{"formula": "hydroxylated bixbyite Y2O3(111) with 3.1 bridging OH/nm²", "case": "reaction OH* + MeSO3H → O3SMe* + H2O (surface group's replacement), A = 1.94 nm² per surface cell", "xc": "rev-vdW-DF2//r2SCAN+rVV10", "remark": "not checked against measurements; a barrierless path may exist; a higher saddle may lie on the way; a lower path may exist; the product isn't quite the equation's; the saddle covers only a later part of the step; the saddle covers only part of the step; the saddle may be that of another motion", "Ea,rev (from adsorbed products) [eV]": 0.75}
{"formula": "O monovacancy near the interface of Al2O3-capped, In-terminated InP(001)", "case": "1.1 Å into the amorphous Al2O3 from interface 1, the upper cation-terminated (001) face of InP against Al2O3, total charge +1, reaction: H in the O vacancy → the vacancy + H on a nearby anion", "xc": "HISS", "remark": "one path at one site in one model; the products have a lower arrangement; the end differs between HSE06 and r2SCAN; not checked against measurements", "reverse reaction barrier [eV]": 0.36, "energy change of the reaction (products minus reactants) [eV]": 0.56}
{"formula": "H-terminated Si(111) with one H per top-layer Si atom", "case": "etch step (*Si)GeCl3 + Cl(g) → *Si• + GeCl4(g) (Cl• breaking the last Ge-Si back bond, from the Ge side), surface area of 1.15 nm² per cell", "xc": "RPBE//r2SCAN+rVV10", "remark": "r2SCAN+rVV10 missed its lab check on barriers; its electronic state is in doubt; semilocal DFT tends to lower or remove radicals' barriers", "reverse activation barrier relative to the adsorbed products [eV]": 1.31, "effective activation energy Ea,eff (largest uphill climb from any state to a later one, desorption included) [eV]": 0.28}
{"formula": "bare TiN(100)", "case": "reaction MgCp2 → Mg(C5H5)* + C5H5* (dissociative adsorption), 1.16 nm² cell", "xc": "rev-vdW-DF2//r2SCAN+rVV10", "remark": "r2SCAN+rVV10 missed its lab check on barriers; a higher saddle may lie on the way; a lower path may exist; a structure isn't fully relaxed; the saddle covers only a later part of the step; the saddle covers only part of the step; the saddle may be that of another motion", "activation energy of the reverse reaction [eV]": 0.41}
{"formula": "hydroxylated (0001) surface of hexagonal La2O3 with 10.0 OH groups per nm²", "case": "reaction O-Zr(NEtMe)3* + H2O → O-Zr(NEtMe)2(OH)* + HNEtMe (co-reactant's ligand exchange; following O-H* + Zr(NEtMe)4 → O-Zr(NEtMe)3* + HNEtMe; the grafted Zr is bonded to one O and one OH of the surface), A = 1.20 nm² per surface cell", "xc": "HSE06-D3(BJ)//r2SCAN+rVV10", "remark": "r2SCAN+rVV10 missed its lab check on barriers; a higher saddle may lie on the way; the barrier may be largely the molecule's release from another site; the saddle covers only a later part of the step; the saddle covers only part of the step", "Ea,rev (from adsorbed products) [eV]": 0.69}
{"formula": "β-Si3N4(0001) surface with 6.0 NH2 and 6.0 NH groups per nm²", "case": "etch step (*N)2(*NH)SiF + HF(g) + H2O(g) → (*N)(*NH)SiF2 + *NH + H2O(g) (HF breaking the Si-N back bond (to *N), with H2O as the proton's relay), surface area of 1.50 nm² per cell", "xc": "rev-vdW-DF2//r2SCAN+rVV10", "remark": "r2SCAN+rVV10 missed its lab check on barriers; a barrierless path may exist; a higher saddle may lie on the way; the saddle covers only a later part of the step; the saddle covers only part of the step", "reverse activation barrier relative to the adsorbed products [eV]": 0.18}
{"formula": "a Ga dangling bond (backed by three N) near the interface of SiO2 on the polar faces of GaN", "case": "0.7 Å into the GaN from interface 1, the Ga face, (0001), of GaN against SiO2, total charge 0, reaction: Ga• + HCl → Ga-Cl + H", "xc": "DFT-r2SCAN", "remark": "one path at one site in one model; the released atom ends up bonded, not free; an end point may not be fully relaxed; the climb out of an intermediate well exceeds this barrier; more than one step, with one saddle converged; not checked against measurements", "reverse reaction barrier [eV]": 0.28}
{"formula": "slab of AlN(10-10) with one NH2 adsorbed at each top-layer Al site and one H at each top-layer N site", "case": "etch step *Al + *NH + HF(g) + NH3(g) → *Al-F + *NH-H + NH3(g) (HF splitting its H-F bond over Al and NH, with NH3 as the proton's relay), simulation cell of 0.93 nm²", "xc": "rev-vdW-DF2//r2SCAN+rVV10", "remark": "not checked against measurements; a barrierless path may exist; a higher saddle may lie on the way; other bonds change too; the saddle covers only a later part of the step; the saddle covers only part of the step", "Ea,rev (from an intermediate) [eV]": 0.54}